DFT results

## Sc6SnGeS4 [C2/m], ε_[010] = -1%, uniaxial
HSE06 hybrid DFT results
computed E_g: 0.00 eV